Calculated properties

transition-state theory on optB88-vdW//r²SCAN+rVV10 (no better than guessing on published processes) predicts that the initial uptake of tricarbonyl(trimethylenemethane)ruthenium after the inhibitor trimethoxy(propyl)silane (100 Pa; a layer with a one-molecule gap in each cell wherever it stays) on bare Ru(0001) versus amorphous SiO2 with 4.1 OH per nm² (precursor at 10 Pa) (remark: r2SCAN+rVV10 missed its lab check on sticking probabilities; first steps on ideal surfaces, not a film's selectivity; one patch of a glass that a learned potential made; the limits are for a further step that takes 1 s or no time; the reference surface relaxed to a lower form; the slab has a lower form; this approach missed its lab check on selectivity; uptake on Ru(0001) may be too high) has a lower limit of log10 of the uptake rate on Ru(0001) over that on SiO2 (250 °C) of 9.5, a lower limit of log10 of the uptake rate on Ru(0001) over that on SiO2 (350 °C) of 8.8, a upper limit of log10 of the uptake rate on Ru(0001) over that on SiO2 (250 °C) of 13.6 and a upper limit of log10 of the uptake rate on Ru(0001) over that on SiO2 (350 °C) of 12.3.